Relaxed structures from a DFT study of Al on Si's site at the Si core of the basal 90° Shockley partial in SiC (P63mc)

They can include metastable forms and reference structures, such as a clean host or a free molecule. Learned potentials proposed many of the starting structures, and made any amorphous part.

The defect in the dipole's cell (AlC448Si447, charge +1), relaxed in r2SCAN:
896
Lattice="19.5304 -20.1947 -1.4829 17.7455 20.1947 1.5496 0 0 12.3107" pbc="T T T"
C 7.009 -2.978 -0.085
Si 5.331 -2.253 -0.103
C 19.096 -17.97 -0.027
Si 20.899 -17.346 -0.031
C 20.981 -15.452 -0.008
C 15.683 -15.421 -0.006
Si 17.462 -14.798 -0.003
Si 22.775 -14.829 -0.003
C 17.498 -12.907 0.016
C 22.813 -12.924 0.022
Si 15.737 -12.272 0.017
Si 21.041 -12.288 0.021
Si 26.388 -12.32 0.044
C 10.43 -10.411 0.025
C 15.736 -10.394 0.035
C 21.051 -10.393 0.039
C 26.398 -10.402 0.05
Si 13.963 -9.773 0.035
Si 19.272 -9.759 0.04
Si 24.618 -9.754 0.047
C 8.648 -7.948 0.005
Si 10.42 -7.352 0.038
C 31.804 -5.313 0.033
Si 6.933 -4.851 -0.033
Si 28.168 -4.595 0.032
C 33.713 -2.804 0.003
C 28.148 -2.619 0
Si 31.939 -2.158 -0.007
C 13.942 -7.897 0.051
C 19.25 -7.863 0.058
C 24.613 -7.837 0.06
C 29.971 -7.831 0.05
Si 15.697 -7.255 0.06
Si 21.022 -7.232 0.062
Si 26.395 -7.189 0.061
C 10.412 -5.505 0.061
C 15.646 -5.373 0.083
C 20.971 -5.339 0.081
C 26.377 -5.266 0.071
Si 12.139 -4.816 0.083
Si 17.394 -4.726 0.086
Si 22.74 -4.697 0.086
C 12.084 -2.931 0.13
C 17.281 -2.834 0.108
C 22.631 -2.799 0.114
Si 15.484 -2.217 0.12
Si 20.799 -2.187 0.109
Si 26.194 -2.101 0.088
C 15.26 -0.333 0.147
C 20.591 -0.302 0.129
C 25.756 -0.288 0.135
Si 18.778 0.324 0.123
Si 24.019 0.357 0.129
Si 10.32 -2.406 0.156
Si 13.431 0.279 0.195
C 9.897 -0.573 0.452
C 8.309 -0.558 1.1
C 4.433 -2.875 1.448
Si 7.889 -2.39 1.441
C 2.926 -0.318 1.415
C 29.34 -0.183 1.396
Si 4.757 0.292 1.367
C 4.936 2.182 1.431
Si 6.778 2.766 1.438
Si 18.244 -17.33 1.514
C 23.655 -15.473 1.532
C 18.325 -15.441 1.532
Si 14.835 -14.77 1.538
Si 20.11 -14.812 1.535
Si 7.766 -7.347 1.537
C 7.778 -5.492 1.521
C 30.961 -2.739 1.541
Si 2.709 -2.214 1.453
Si 34.658 -2.186 1.533
Si 29.143 -2.097 1.527
C 34.861 -0.29 1.503
Si 36.676 0.334 1.509
Si 31.383 0.429 1.475
C 31.563 2.292 1.52
Si 33.359 2.892 1.525
Si 28.167 3.03 1.518
C 6.819 4.674 1.494
C 28.193 4.873 1.55
Si 29.952 5.464 1.544
Si 10.429 10.431 1.542
C 15.798 12.311 1.532
C 21.099 12.285 1.534
Si 17.583 12.932 1.529
Si 22.87 12.889 1.535
Si 12.238 12.971 1.531
C 17.64 14.826 1.508
C 22.906 14.765 1.511
Si 14.091 15.486 1.508
Si 19.432 15.452 1.502
C 19.547 17.35 1.472
Si 17.804 17.995 1.476
C 14.856 -12.892 1.555
C 20.15 -12.914 1.556
C 25.487 -12.949 1.576
Si 13.093 -12.263 1.556
Si 18.384 -12.281 1.558
Si 23.712 -12.299 1.567
C 13.088 -10.4 1.57
C 18.388 -10.393 1.575
C 23.724 -10.394 1.582
Si 11.313 -9.8 1.567
Si 16.614 -9.761 1.577
Si 21.942 -9.757 1.582
Si 27.29 -9.756 1.592
C 11.302 -7.941 1.577
C 16.589 -7.873 1.595
C 21.928 -7.853 1.598
C 27.294 -7.827 1.597
Si 13.054 -7.293 1.592
Si 18.352 -7.242 1.6
Si 23.707 -7.215 1.602
Si 29.077 -7.184 1.587
C 13.019 -5.421 1.618
C 18.297 -5.354 1.62
C 23.668 -5.313 1.619
C 29.086 -5.248 1.575
Si 9.541 -4.915 1.601
Si 14.753 -4.75 1.626
Si 20.055 -4.715 1.624
Si 25.448 -4.654 1.624
Si 30.909 -4.662 1.567
C 19.94 -2.821 1.644
Si 18.129 -2.201 1.648
C 10.512 2.085 1.647
C 15.944 2.202 1.645
C 21.264 2.23 1.636
C 26.458 2.441 1.6
Si 12.307 2.768 1.645
Si 17.706 2.837 1.633
Si 23 2.878 1.626
C 12.239 4.671 1.602
C 17.619 4.726 1.606
C 22.93 4.761 1.602
Si 8.627 5.284 1.56
Si 14.023 5.33 1.6
Si 19.382 5.366 1.601
Si 24.669 5.436 1.591
C 8.636 7.216 1.554
C 13.993 7.238 1.576
C 19.341 7.258 1.579
C 24.646 7.304 1.577
C 29.958 7.327 1.564
Si 12.205 7.861 1.568
Si 17.56 7.879 1.575
Si 22.87 7.897 1.576
Si 28.182 7.929 1.566
C 12.207 9.776 1.55
C 17.55 9.771 1.556
C 22.857 9.768 1.561
Si 15.776 10.407 1.551
Si 21.089 10.398 1.554
Si 26.397 10.385 1.565
C 9.557 -3.085 1.666
C 14.653 -2.858 1.657
C 25.37 -2.746 1.663
Si 12.868 -2.259 1.679
Si 23.504 -2.163 1.657
C 17.929 -0.316 1.662
C 23.265 -0.276 1.705
Si 16.112 0.309 1.677
Si 21.439 0.341 1.672
Al 26.519 0.536 1.668
C 12.58 -0.376 1.761
Si 10.707 0.186 1.891
Si 7.492 0.207 2.747
C 5.617 -0.36 2.877
C 19.098 -17.97 3.049
Si 20.9 -17.345 3.046
Si 6.933 -4.85 3.045
C 7.009 -2.978 2.993
Si 5.33 -2.253 2.975
C 32.203 -0.258 3.003
Si 2.069 0.321 2.963
Si 34.029 0.355 3.035
Si 29.01 0.587 3.006
C 7.685 2.104 2.967
C 2.236 2.212 2.985
Si 4.054 2.825 2.978
Si 5.93 5.329 3.034
C 14.969 14.844 3.048
C 20.286 14.809 3.046
Si 22.068 15.423 3.041
Si 16.774 15.465 3.043
C 16.884 17.365 3.02
C 20.981 -15.452 3.07
C 15.689 -15.421 3.072
Si 17.465 -14.797 3.075
Si 22.776 -14.829 3.075
C 17.499 -12.906 3.094
C 22.813 -12.924 3.1
Si 15.738 -12.271 3.096
Si 21.042 -12.287 3.099
Si 26.388 -12.32 3.122
C 10.429 -10.41 3.103
C 15.736 -10.394 3.112
C 21.052 -10.392 3.116
C 26.398 -10.402 3.128
Si 13.964 -9.773 3.113
Si 19.273 -9.759 3.118
Si 24.618 -9.754 3.124
C 8.648 -7.948 3.083
C 13.942 -7.897 3.129
C 19.251 -7.863 3.136
C 24.614 -7.837 3.138
C 29.971 -7.831 3.129
Si 10.42 -7.352 3.115
Si 15.697 -7.256 3.137
Si 21.023 -7.233 3.14
Si 26.397 -7.191 3.14
C 10.412 -5.505 3.139
C 31.806 -5.314 3.105
Si 28.183 -4.612 3.122
C 33.72 -2.807 3.077
C 28.184 -2.654 3.104
Si 31.951 -2.157 3.068
C 34.196 2.242 3.06
C 28.987 2.392 3.078
Si 9.546 2.691 3.138
Si 30.776 2.964 3.075
C 9.528 4.624 3.117
C 14.939 4.709 3.145
C 20.282 4.737 3.143
C 25.556 4.836 3.133
C 30.806 4.822 3.086
Si 11.322 5.294 3.131
Si 16.712 5.353 3.139
Si 22.035 5.383 3.137
Si 27.306 5.476 3.095
C 11.311 7.218 3.109
C 16.673 7.252 3.117
C 21.999 7.268 3.117
C 27.299 7.332 3.103
Si 9.531 7.86 3.093
Si 14.885 7.871 3.112
Si 20.221 7.884 3.115
Si 25.521 7.918 3.111
C 9.536 9.784 3.082
C 14.882 9.772 3.092
C 20.208 9.768 3.096
C 25.512 9.777 3.105
Si 13.104 10.413 3.086
Si 18.438 10.404 3.091
Si 23.738 10.389 3.097
C 13.124 12.328 3.07
C 18.456 12.3 3.07
C 23.739 12.261 3.079
Si 14.918 12.944 3.067
Si 20.233 12.919 3.068
C 15.646 -5.373 3.16
C 20.971 -5.34 3.158
C 26.385 -5.27 3.153
Si 12.139 -4.816 3.161
Si 17.393 -4.727 3.163
Si 22.74 -4.697 3.163
C 12.084 -2.932 3.208
C 17.28 -2.835 3.185
C 22.63 -2.802 3.187
Si 10.32 -2.406 3.233
Si 15.483 -2.218 3.197
Si 20.801 -2.191 3.184
Si 26.286 -2.11 3.207
C 15.26 -0.333 3.224
C 20.596 -0.305 3.201
Si 18.781 0.323 3.196
Si 24.125 0.396 3.236
C 13.249 2.171 3.196
C 18.616 2.215 3.175
C 23.899 2.268 3.172
Si 15.023 2.818 3.179
Si 20.366 2.853 3.168
Si 25.603 2.975 3.157
Si 13.43 0.279 3.272
C 26.114 -0.236 3.382
C 9.897 -0.573 3.53
C 8.308 -0.558 4.178
Si 4.756 0.292 4.444
C 4.433 -2.874 4.526
Si 7.889 -2.39 4.519
Si 2.709 -2.214 4.53
C 2.925 -0.318 4.493
C 29.652 -0.215 4.482
C 4.936 2.183 4.508
Si 6.778 2.766 4.516
C 19.548 17.35 4.549
C 17.997 19.892 4.528
Si 18.248 -17.33 4.593
C 23.655 -15.473 4.61
C 18.328 -15.44 4.61
Si 14.837 -14.767 4.616
Si 20.111 -14.811 4.613
C 14.858 -12.889 4.632
C 20.15 -12.913 4.634
Si 13.094 -12.263 4.634
Si 18.384 -12.28 4.636
Si 23.712 -12.299 4.644
C 13.089 -10.4 4.648
Si 11.313 -9.8 4.645
Si 7.766 -7.347 4.615
C 7.778 -5.492 4.598
Si 30.925 -4.673 4.649
C 31.001 -2.767 4.624
Si 34.663 -2.187 4.611
Si 29.214 -2.092 4.608
C 34.867 -0.29 4.578
Si 36.679 0.334 4.585
Si 31.449 0.396 4.563
C 31.587 2.281 4.599
Si 33.368 2.891 4.606
Si 28.161 3.041 4.65
C 6.819 4.674 4.571
C 28.182 4.878 4.63
Si 8.627 5.284 4.638
Si 29.949 5.464 4.632
C 8.636 7.216 4.632
C 29.955 7.327 4.642
Si 12.205 7.861 4.646
Si 28.18 7.93 4.644
C 12.207 9.776 4.627
C 17.55 9.771 4.633
C 22.857 9.768 4.638
Si 10.429 10.431 4.62
Si 15.776 10.406 4.628
Si 21.088 10.398 4.632
Si 26.397 10.386 4.643
C 15.798 12.31 4.608
C 21.099 12.285 4.611
Si 17.583 12.931 4.606
Si 22.87 12.889 4.612
Si 12.239 12.97 4.606
C 17.64 14.826 4.585
C 22.906 14.765 4.589
Si 14.093 15.484 4.584
Si 19.432 15.452 4.579
Si 17.805 17.995 4.552
C 25.487 -12.949 4.654
C 18.388 -10.393 4.653
C 23.724 -10.393 4.659
Si 16.614 -9.761 4.655
Si 21.942 -9.757 4.659
Si 27.291 -9.756 4.67
C 11.302 -7.941 4.655
C 16.589 -7.873 4.673
C 21.928 -7.853 4.676
C 27.296 -7.827 4.676
Si 13.054 -7.293 4.67
Si 18.352 -7.242 4.678
Si 23.706 -7.216 4.679
Si 29.08 -7.186 4.67
C 13.019 -5.421 4.696
C 18.297 -5.355 4.698
C 23.668 -5.315 4.696
C 29.095 -5.252 4.662
Si 9.541 -4.915 4.679
Si 14.753 -4.75 4.704
Si 20.055 -4.715 4.7
Si 25.448 -4.657 4.7
C 9.556 -3.085 4.744
C 14.653 -2.858 4.734
C 19.939 -2.822 4.719
C 25.368 -2.755 4.728
Si 18.129 -2.202 4.723
Si 23.508 -2.168 4.723
C 17.93 -0.317 4.735
Si 21.451 0.341 4.729
C 10.512 2.085 4.725
C 15.944 2.202 4.722
C 21.267 2.229 4.708
C 26.442 2.39 4.721
Si 12.306 2.768 4.722
Si 17.707 2.837 4.709
Si 23.002 2.88 4.71
C 12.239 4.671 4.679
C 17.619 4.726 4.682
C 22.93 4.761 4.679
Si 14.023 5.33 4.677
Si 19.382 5.366 4.677
Si 24.668 5.437 4.668
C 13.993 7.238 4.654
C 19.341 7.258 4.656
C 24.646 7.305 4.653
Si 17.56 7.88 4.653
Si 22.87 7.897 4.653
Si 12.868 -2.259 4.756
C 12.579 -0.376 4.838
C 23.292 -0.28 4.753
Si 16.112 0.309 4.752
Si 10.706 0.186 4.968
Si 26.676 0.553 4.998
Si 7.491 0.207 5.825
C 5.616 -0.36 5.955
Si 2.069 0.321 6.041
Si 28.844 0.565 5.971
C 7.684 2.104 6.045
C 19.1 -17.97 6.129
Si 20.901 -17.345 6.125
C 20.982 -15.452 6.148
C 15.69 -15.422 6.149
Si 6.933 -4.85 6.122
C 7.008 -2.978 6.071
Si 5.33 -2.253 6.053
C 32.249 -0.267 6.095
Si 34.045 0.351 6.122
C 2.237 2.212 6.063
C 34.206 2.241 6.14
C 29.026 2.41 6.148
Si 4.054 2.825 6.056
Si 5.93 5.329 6.112
C 13.124 12.328 6.147
C 18.456 12.3 6.148
Si 14.918 12.943 6.144
Si 20.233 12.919 6.146
C 14.971 14.842 6.125
C 20.286 14.809 6.123
Si 22.068 15.423 6.119
Si 16.775 15.464 6.121
C 16.887 17.364 6.096
Si 17.465 -14.798 6.153
Si 22.776 -14.829 6.153
C 17.499 -12.906 6.171
C 22.814 -12.924 6.178
Si 15.738 -12.27 6.174
Si 21.042 -12.287 6.177
Si 26.388 -12.32 6.2
C 10.429 -10.41 6.18
C 15.736 -10.393 6.19
C 21.051 -10.392 6.194
C 26.398 -10.402 6.205
Si 13.964 -9.773 6.19
Si 19.273 -9.759 6.196
Si 24.619 -9.754 6.202
C 8.648 -7.947 6.16
C 13.942 -7.897 6.207
C 19.251 -7.863 6.213
C 24.615 -7.836 6.215
C 29.973 -7.833 6.208
Si 10.42 -7.352 6.193
Si 15.697 -7.256 6.215
Si 21.022 -7.232 6.217
Si 26.399 -7.188 6.217
C 10.412 -5.505 6.217
C 15.645 -5.373 6.238
C 20.97 -5.34 6.235
C 26.385 -5.264 6.23
C 31.812 -5.321 6.188
Si 12.139 -4.816 6.239
Si 17.393 -4.726 6.24
Si 22.739 -4.697 6.238
Si 28.179 -4.591 6.196
C 33.734 -2.814 6.158
C 28.173 -2.607 6.168
Si 31.971 -2.159 6.152
C 18.614 2.215 6.249
Si 9.546 2.691 6.216
Si 20.364 2.851 6.244
Si 25.57 2.98 6.249
Si 30.777 2.96 6.15
C 9.528 4.624 6.195
C 14.939 4.709 6.222
C 20.281 4.737 6.219
C 25.548 4.838 6.211
C 30.817 4.826 6.162
Si 11.322 5.294 6.209
Si 16.712 5.353 6.217
Si 22.033 5.384 6.214
Si 27.299 5.478 6.178
C 11.311 7.218 6.187
C 16.673 7.252 6.194
C 21.998 7.269 6.194
C 27.296 7.334 6.181
Si 9.531 7.86 6.171
Si 14.886 7.871 6.19
Si 20.22 7.885 6.192
Si 25.519 7.92 6.189
C 9.537 9.784 6.16
C 14.882 9.772 6.17
C 20.207 9.768 6.174
C 25.511 9.778 6.182
Si 13.105 10.413 6.164
Si 18.438 10.404 6.168
Si 23.737 10.39 6.175
C 23.738 12.262 6.156
C 12.084 -2.931 6.286
C 17.28 -2.834 6.261
C 22.63 -2.799 6.257
Si 10.32 -2.406 6.311
Si 15.483 -2.218 6.274
Si 20.8 -2.189 6.257
Si 26.226 -2.084 6.277
C 15.259 -0.333 6.3
C 20.601 -0.304 6.265
Si 13.43 0.279 6.349
Si 18.782 0.324 6.267
Si 24.064 0.369 6.332
C 13.249 2.171 6.273
C 23.874 2.259 6.256
Si 15.023 2.818 6.256
C 25.85 -0.228 6.444
C 9.897 -0.573 6.607
C 8.308 -0.558 7.255
C 29.635 -0.198 7.507
Si 4.755 0.292 7.523
C 4.432 -2.874 7.604
Si 7.889 -2.39 7.596
Si 2.708 -2.214 7.609
C 2.923 -0.318 7.572
Si 31.418 0.388 7.616
C 4.935 2.183 7.587
Si 6.777 2.766 7.593
C 6.819 4.674 7.649
C 19.548 17.35 7.627
Si 17.806 17.995 7.63
C 17.997 19.892 7.607
Si 18.245 -17.331 7.671
C 23.655 -15.473 7.688
C 18.327 -15.441 7.688
Si 14.834 -14.771 7.69
Si 20.111 -14.812 7.69
C 14.857 -12.891 7.709
C 20.15 -12.914 7.711
C 25.487 -12.949 7.731
Si 13.093 -12.264 7.711
Si 18.384 -12.281 7.713
Si 23.712 -12.299 7.722
C 13.088 -10.401 7.725
C 18.388 -10.393 7.731
C 23.724 -10.393 7.737
Si 11.313 -9.8 7.722
Si 16.614 -9.761 7.733
Si 21.942 -9.758 7.737
Si 27.291 -9.755 7.747
C 11.302 -7.941 7.732
Si 7.766 -7.347 7.693
Si 13.054 -7.293 7.748
Si 29.079 -7.181 7.745
C 7.778 -5.492 7.676
C 29.092 -5.242 7.734
Si 30.923 -4.668 7.724
C 30.997 -2.763 7.697
Si 34.667 -2.188 7.692
Si 29.209 -2.059 7.674
C 34.876 -0.292 7.665
Si 36.681 0.334 7.667
C 31.592 2.276 7.673
Si 33.365 2.887 7.682
Si 28.167 3.033 7.698
C 28.18 4.877 7.704
Si 8.627 5.284 7.715
Si 24.662 5.439 7.746
Si 29.949 5.461 7.704
C 8.636 7.216 7.709
C 13.994 7.238 7.732
C 19.341 7.258 7.733
C 24.643 7.307 7.73
C 29.955 7.327 7.719
Si 12.205 7.86 7.723
Si 17.56 7.879 7.73
Si 22.868 7.899 7.731
Si 28.18 7.93 7.722
C 12.207 9.775 7.705
C 17.55 9.771 7.711
C 22.856 9.769 7.716
Si 10.43 10.43 7.699
Si 15.776 10.406 7.706
Si 21.088 10.399 7.71
Si 26.397 10.386 7.72
C 15.798 12.31 7.686
C 21.098 12.285 7.689
Si 17.583 12.931 7.683
Si 22.87 12.89 7.69
Si 12.241 12.967 7.686
C 17.64 14.825 7.663
C 22.906 14.766 7.667
Si 14.099 15.48 7.664
Si 19.432 15.452 7.657
C 16.588 -7.873 7.751
C 21.927 -7.853 7.753
C 27.296 -7.827 7.752
Si 18.352 -7.242 7.755
Si 23.705 -7.216 7.757
C 13.02 -5.421 7.774
C 18.296 -5.354 7.775
C 23.665 -5.316 7.773
Si 9.541 -4.915 7.757
Si 14.753 -4.749 7.781
Si 20.054 -4.714 7.777
Si 25.443 -4.656 7.776
C 9.556 -3.085 7.821
C 14.654 -2.857 7.812
C 19.938 -2.82 7.794
C 25.351 -2.756 7.805
Si 12.869 -2.258 7.834
Si 18.129 -2.201 7.799
Si 23.486 -2.163 7.805
C 17.928 -0.315 7.808
C 23.219 -0.283 7.844
Si 16.111 0.31 7.828
Si 21.42 0.338 7.816
C 10.512 2.085 7.803
C 15.943 2.202 7.798
C 21.252 2.229 7.788
C 26.434 2.393 7.784
Si 12.307 2.768 7.8
Si 17.705 2.837 7.786
Si 22.986 2.879 7.787
C 12.239 4.671 7.757
C 17.618 4.726 7.759
C 22.923 4.763 7.757
Si 14.023 5.33 7.755
Si 19.382 5.365 7.754
C 12.581 -0.376 7.916
Si 10.707 0.186 8.046
Si 26.621 0.545 8.013
Si 7.491 0.207 8.902
C 5.616 -0.36 9.032
Si 28.821 0.551 8.989
C 7.009 -2.978 9.148
Si 5.33 -2.253 9.13
Si 2.067 0.321 9.122
C 7.685 2.104 9.123
C 2.236 2.212 9.143
Si 4.054 2.825 9.134
C 19.095 -17.97 9.208
Si 20.898 -17.346 9.204
C 20.98 -15.453 9.226
C 15.687 -15.423 9.226
Si 17.463 -14.799 9.229
Si 22.775 -14.829 9.231
C 17.499 -12.907 9.248
Si 15.738 -12.271 9.25
C 8.648 -7.948 9.238
Si 6.933 -4.85 9.2
C 33.729 -2.812 9.235
C 28.164 -2.608 9.239
Si 31.963 -2.155 9.225
C 32.229 -0.264 9.168
Si 34.029 0.351 9.198
C 34.203 2.24 9.217
C 29.01 2.397 9.211
Si 30.767 2.95 9.213
C 30.813 4.82 9.236
Si 5.93 5.329 9.189
Si 9.531 7.86 9.249
C 9.537 9.783 9.238
C 14.883 9.771 9.248
Si 13.105 10.412 9.242
Si 18.437 10.404 9.246
C 13.126 12.326 9.227
C 18.455 12.301 9.226
C 23.738 12.262 9.234
Si 14.919 12.942 9.223
Si 20.232 12.92 9.224
C 14.973 14.84 9.206
C 20.286 14.809 9.201
Si 22.068 15.424 9.197
Si 16.776 15.464 9.2
C 16.89 17.363 9.176
C 22.813 -12.924 9.255
Si 21.041 -12.288 9.254
Si 26.388 -12.32 9.278
C 10.429 -10.411 9.258
C 15.736 -10.394 9.267
C 21.051 -10.393 9.272
C 26.398 -10.402 9.283
Si 13.964 -9.773 9.267
Si 19.272 -9.76 9.273
Si 24.618 -9.754 9.28
C 13.942 -7.896 9.284
C 19.249 -7.864 9.291
C 24.614 -7.837 9.293
C 29.972 -7.83 9.284
Si 10.42 -7.352 9.271
Si 15.697 -7.255 9.293
Si 21.021 -7.233 9.295
Si 26.398 -7.189 9.293
C 10.412 -5.505 9.294
C 15.646 -5.372 9.316
C 20.967 -5.341 9.313
C 26.383 -5.269 9.303
C 31.809 -5.32 9.265
Si 12.139 -4.816 9.316
Si 17.394 -4.726 9.318
Si 22.735 -4.7 9.316
Si 28.174 -4.588 9.269
C 17.282 -2.833 9.339
C 22.617 -2.805 9.337
Si 20.791 -2.188 9.336
Si 26.216 -2.087 9.345
C 20.57 -0.304 9.348
Si 18.769 0.323 9.347
C 18.608 2.215 9.329
C 23.866 2.26 9.328
Si 9.546 2.691 9.293
Si 15.024 2.817 9.334
Si 20.357 2.853 9.323
Si 25.563 2.979 9.314
C 9.529 4.624 9.273
C 14.939 4.709 9.3
C 20.278 4.738 9.298
C 25.545 4.839 9.284
Si 11.322 5.294 9.286
Si 16.713 5.353 9.295
Si 22.03 5.385 9.292
Si 27.298 5.477 9.25
C 11.311 7.218 9.264
C 16.673 7.251 9.272
C 21.997 7.27 9.272
C 27.295 7.334 9.258
Si 14.886 7.871 9.268
Si 20.22 7.885 9.27
Si 25.519 7.921 9.266
C 20.207 9.769 9.252
C 25.511 9.779 9.26
Si 23.736 10.39 9.252
C 12.084 -2.931 9.363
Si 10.32 -2.406 9.389
Si 15.485 -2.217 9.352
C 15.262 -0.332 9.379
Si 13.432 0.279 9.427
Si 24.033 0.368 9.395
C 13.249 2.171 9.351
C 25.828 -0.227 9.481
C 9.897 -0.573 9.685
C 8.308 -0.558 10.333
C 2.925 -0.318 10.65
C 29.6 -0.201 10.574
Si 4.757 0.292 10.6
Si 18.24 -17.331 10.749
C 4.433 -2.875 10.682
Si 7.889 -2.39 10.674
Si 2.709 -2.214 10.687
Si 29.194 -2.065 10.745
C 34.851 -0.29 10.749
Si 36.671 0.335 10.749
Si 31.387 0.392 10.679
C 4.935 2.182 10.664
C 31.583 2.276 10.746
Si 6.778 2.766 10.671
C 6.819 4.674 10.727
C 17.64 14.826 10.743
C 22.906 14.765 10.744
Si 14.096 15.482 10.741
Si 19.432 15.452 10.736
C 19.548 17.35 10.706
Si 17.804 17.995 10.71
C 17.994 19.892 10.691
C 23.655 -15.473 10.765
C 18.323 -15.442 10.766
Si 14.834 -14.77 10.765
Si 20.109 -14.812 10.768
C 14.857 -12.891 10.786
C 20.149 -12.914 10.789
C 25.487 -12.949 10.809
Si 13.093 -12.264 10.787
Si 18.383 -12.281 10.791
Si 23.712 -12.299 10.8
C 13.089 -10.401 10.802
C 18.388 -10.394 10.809
C 23.724 -10.393 10.815
Si 11.313 -9.8 10.8
Si 16.614 -9.762 10.81
Si 21.941 -9.758 10.815
Si 27.29 -9.755 10.825
C 11.302 -7.941 10.81
C 16.588 -7.873 10.829
C 21.926 -7.855 10.831
C 27.294 -7.826 10.831
Si 7.766 -7.347 10.77
Si 13.054 -7.293 10.825
Si 18.352 -7.242 10.833
Si 23.703 -7.218 10.834
Si 29.077 -7.181 10.821
C 7.778 -5.492 10.754
C 29.088 -5.244 10.809
Si 9.541 -4.915 10.834
Si 25.438 -4.666 10.846
Si 30.917 -4.667 10.799
C 30.986 -2.762 10.772
Si 34.657 -2.187 10.77
C 26.424 2.395 10.848
Si 33.358 2.886 10.754
Si 28.159 3.032 10.757
C 12.239 4.671 10.835
C 17.619 4.726 10.839
C 22.923 4.763 10.834
C 28.178 4.875 10.778
Si 8.627 5.284 10.793
Si 14.023 5.33 10.833
Si 19.382 5.366 10.834
Si 24.661 5.442 10.82
Si 29.948 5.46 10.777
C 8.636 7.216 10.787
C 13.993 7.238 10.809
C 19.341 7.258 10.812
C 24.643 7.309 10.807
C 29.955 7.325 10.796
Si 12.205 7.861 10.801
Si 17.56 7.879 10.808
Si 22.868 7.899 10.808
Si 28.18 7.929 10.799
C 12.207 9.776 10.783
C 17.55 9.771 10.789
C 22.856 9.77 10.794
Si 10.429 10.432 10.776
Si 15.776 10.406 10.784
Si 21.088 10.399 10.787
Si 26.397 10.385 10.798
C 15.798 12.31 10.766
C 21.098 12.285 10.767
Si 17.583 12.931 10.762
Si 22.87 12.889 10.768
Si 12.24 12.969 10.763
C 13.02 -5.421 10.851
C 18.297 -5.354 10.853
C 23.66 -5.32 10.85
Si 14.753 -4.749 10.859
Si 20.055 -4.714 10.857
C 9.556 -3.085 10.899
C 14.654 -2.857 10.89
C 19.94 -2.82 10.878
C 25.339 -2.777 10.866
Si 12.869 -2.258 10.912
Si 18.129 -2.2 10.881
Si 23.48 -2.164 10.877
C 17.928 -0.315 10.894
C 23.188 -0.285 10.907
Si 16.112 0.31 10.91
Si 21.405 0.338 10.888
C 10.512 2.085 10.88
C 15.943 2.202 10.878
C 21.25 2.23 10.865
Si 12.307 2.768 10.878
Si 17.705 2.837 10.866
Si 22.986 2.88 10.862
C 12.581 -0.376 10.993
Si 26.575 0.543 11.045
Si 10.707 0.186 11.124
Si 7.492 0.207 11.98
Si 28.763 0.575 12.023
C 5.617 -0.36 12.11
Si 2.068 0.321 12.197
C 7.685 2.104 12.2
C 2.236 2.212 12.219
Si 4.054 2.825 12.211
C 32.161 -0.259 12.26
Si 34.008 0.356 12.284
C 34.19 2.241 12.297
C 29.009 2.401 12.277
Si 30.762 2.957 12.279
C 30.812 4.823 12.312
Si 5.93 5.329 12.267
Si 27.302 5.474 12.328
C 11.311 7.218 12.342
C 27.298 7.331 12.337
Si 9.531 7.86 12.326
Si 14.886 7.871 12.345
Si 20.221 7.885 12.348
Si 25.52 7.918 12.344
C 9.536 9.784 12.315
C 14.882 9.772 12.326
C 20.208 9.768 12.33
C 25.512 9.776 12.338
Si 13.105 10.414 12.32
Si 18.438 10.404 12.324
Si 23.737 10.389 12.33
C 13.124 12.329 12.305
C 18.456 12.3 12.304
C 23.739 12.261 12.312
Si 14.918 12.943 12.301
Si 20.233 12.919 12.302
C 14.97 14.843 12.284
C 20.286 14.809 12.279
Si 22.068 15.423 12.275
Si 16.774 15.465 12.278
C 16.883 17.366 12.255
C 13.249 2.171 12.429
C 18.612 2.215 12.409
C 23.874 2.258 12.401
Si 9.546 2.691 12.371
Si 15.023 2.818 12.412
Si 20.363 2.852 12.402
Si 25.573 2.989 12.385
C 9.529 4.624 12.35
C 14.939 4.709 12.378
C 20.281 4.737 12.377
C 25.545 4.846 12.356
Si 11.322 5.294 12.364
Si 16.712 5.353 12.373
Si 22.034 5.384 12.371
C 16.673 7.252 12.35
C 21.998 7.269 12.351
C 17.996 19.892 13.764
